Simulation summary

C_O + H near the interface of amorphous HfO2 on amorphous In3GaZn2O8, 0.5 angstroms inside the In3GaZn2O8 (amorphous) from interface 1 | HSE06 (remark: one site in one model; a metastable level; the glass itself may hold the carrier; this method missed its lab check) | thermodynamic transition level ε(+2/+1) relative to the valence band maximum of amorphous In3GaZn2O8 2.02 eV | thermodynamic transition level ε(0/-1) relative to the valence band maximum of amorphous In3GaZn2O8 1.95 eV
interstitial O near the interface of amorphous Al2O3 on amorphous In3GaZn2O8, 2.4 Å into the amorphous In3GaZn2O8 from interface 1, bonded to 2 Ga + 1 O at charge +2, bonded to 2 Ga + 1 Zn at charge -2 | r2SCAN (remark: one site in one model; the glass itself may hold the carrier; the defect moves or rebonds away from this site; not converged with the cell's size; its depth differs with its charge; the same calculation in HSE06 missed its lab check) | thermodynamic transition level ε(0/-2) relative to the valence band maximum of amorphous In3GaZn2O8 0.55 eV